monoclinic TaAsP(110) (C2/m, monoclinic), 12.3 Å film | DFT (PBEsol) (remark: doubtful: it includes the strain energy of another functional's geometry) | γ$_{surf}$: 1.65 J/m^2
trigonal NbVC(11$\bar{2}$0) (P3m1, trigonal), 7.6 Å film | PET-OMat-S (machine-learned potential) | γ$_{surf}$: 2.91 J/m^2
MoPAs (Cmc21), (010) surface, 17.3 Å film | DFT (PBEsol) (remark: doubtful: it includes the strain energy of another functional's geometry) | γ$_{surf}$: 1.25 J/m^2
rhombohedral Li$_{2}$TaSbO$_{6}$(11$\bar{2}$0) (R$\bar{3}$, rhombohedral), 7.8 Å film | DFT (r2SCAN) | γ$_{surf}$: 1.62 J/m^2
gamma-TiCu(110) (P4/nmm, tetragonal), 8.8 Å film | DFT (PBEsol) | γ$_{surf}$: 2.29 J/m^2
orthorhombic ordered Sc$_{0.5}$Ga$_{0.5}$N(010) (Pmmn, orthorhombic), 6.7 Å film | DFT (LDA) (remark: doubtful: it includes the strain energy of another functional's geometry) | γ$_{surf}$: 1.26 J/m^2
NbP (I41md), (110) surface, 3.5 Å film | PET-MAD-S 1.6 (machine-learned potential) | γ$_{surf}$: 2.19 J/m^2
tetragonal niobium tetratelluride(110) (P4/mcc, tetragonal), 18.4 Å film | DFT (PBE) (remark: doubtful: it includes the strain energy of another functional's geometry) | γ$_{surf}$: 0.24 J/m^2
ferroelectric lithium metatantalate(11$\bar{2}$0) (R3c, rhombohedral), 7.6 Å film | DFT (LDA) | γ$_{surf}$: 1.70 J/m^2
wurtzite GaP (P63mc), (10-10) surface, 13.3 Å film | PET-MAD-S 1.6+D3(BJ) (machine-learned potential) | γ$_{surf}$: 0.94 J/m^2; vs experiment: GaP (zinc-blende, F-43m): surface energy 1.9 J/m² ((110) face)
β-thorium(IV) chloride(110), 14.9 Å film | CHGNet 0.3.0 (machine-learned potential) | γ$_{surf}$: 0.15 J/m^2
InSb (Pa-3), (001) surface, 11.9 Å film | DFT (PBE) (remark: doubtful: it includes the strain energy of another functional's geometry) | γ$_{surf}$: 0.28 J/m^2
wurtzite cadmium(II) oxide(11$\bar{2}$0), 7.3 Å film | CHGNet 0.3.0 (machine-learned potential) | γ$_{surf}$: 0.57 J/m^2; vs experiment: CdO (Fm-3m): mean surface energy 0.5 J/m² (rough surface enthalpy from heat of dissolution of powder, heat of solution calorimetry)
orthorhombic zirconium digermanide(001) (Cmcm, orthorhombic), 5.7 Å film | DFT (PBE) (remark: doubtful: it includes the strain energy of another functional's geometry) | γ$_{surf}$: 1.29 J/m^2
orthorhombic gallium(II) chloride(001) (Pnna, orthorhombic), 14.2 Å film | DFT (PBEsol) | γ$_{surf}$: 0.04 J/m^2
orthorhombic TiVSi$_{2}$(100) (Immm, orthorhombic), 3.4 Å film | DFT (PBEsol) | γ$_{surf}$: 2.08 J/m^2
tetragonal NaLuO$_{2}$(001) (I4$_{1}$/amd, tetragonal), 10.1 Å film | DFT (r2SCAN) (remark: doubtful: it includes the strain energy of another functional's geometry) | γ$_{surf}$: 0.97 J/m^2
tetragonal Zr$_{4}$CoAu(100) (I422, tetragonal), 10.0 Å film | MACE-MPA-0 (machine-learned potential) | γ$_{surf}$: 1.56 J/m^2
Fe3Ge (Pm-3m), (111) surface, 4.1 Å film | DFT (PBEsol) | γ$_{surf}$: 1.89 J/m^2
Cd2Mn3Te5 (R3m), (11-20) surface, 6.8 Å film | PET-OMat-S (machine-learned potential) (remark: not the ground state) | γ$_{surf}$: 0.27 J/m^2
bcc chromium metal(111), 5.7 Å film | WC (remark: doubtful: it includes the strain energy of another functional's geometry) | γ$_{surf}$: 3.87 J/m^2; vs experiment: Cr (bcc, Im-3m): mean surface energy 2.32 J/m² (value for 0 K)
monoclinic B$_{3}$N$_{2}$P(010) (Cm, monoclinic), 8.0 Å film | DFT (LDA) (remark: doubtful: it includes the strain energy of another functional's geometry) | γ$_{surf}$: 1.92 J/m^2
monoclinic Au$_{5}$Ag(110) (C2/m, monoclinic), 10.9 Å film | DFT (PBE) (remark: doubtful: it includes the strain energy of another functional's geometry) | γ$_{surf}$: 0.99 J/m^2
TaNbCP (P-6m2), (11-20) surface, 4.0 Å film | DFT (PBE) (remark: doubtful: the cells may differ in a second way, such as a distortion that only some of them made, so their differences needn't come from the stated change) | γ$_{surf}$: 0.60 J/m^2
M'-type yttrium orthotantalate(010), 5.5 Å film | MACE-MPA-0 (machine-learned potential) | γ$_{surf}$: 0.52 J/m^2
In2BrI (Amm2), (010) surface, 9.3 Å film | DFT (PBEsol) | γ$_{surf}$: 0.15 J/m^2
platinum(110), 4.2 Å film | EAM (force field) | γ$_{surf}$: 1.71 J/m^2; vs experiment: Pt (Fm-3m): mean surface energy 2.28 J/m² (polycrystal)
Heusler ScCu$_{2}$In(110) (Fm$\bar{3}$m, cubic), 9.1 Å film | DFT (PBEsol) (remark: doubtful: it includes the strain energy of another functional's geometry) | γ$_{surf}$: 1.51 J/m^2
dhcp cobalt metal(0001) (P6$_{3}$/mmc, hexagonal), 6.0 Å film | DFT (PBEsol) | γ$_{surf}$: 2.53 J/m^2; vs experiment: Co (Fm-3m): mean surface energy 1.95 J/m² (solid at melting point)
monoclinic silver diphosphide(001) (P2$_{1}$/c, monoclinic), 18.1 Å film | r2SCAN+D4 (remark: doubtful: it includes the strain energy of another functional's geometry) | γ$_{surf}$: 1.23 J/m^2
cubic Li$_{2}$AuGa(110) (F$\bar{4}$3m, cubic), 6.5 Å film | DFT (LDA) (remark: doubtful: it includes the strain energy of another functional's geometry) | γ$_{surf}$: 1.19 J/m^2
monoclinic Cr$_{3}$S$_{4}$(001) (C2/m, monoclinic), 5.2 Å film | PET-OMat-S (machine-learned potential) (remark: not the ground state) | γ$_{surf}$: 0.98 J/m^2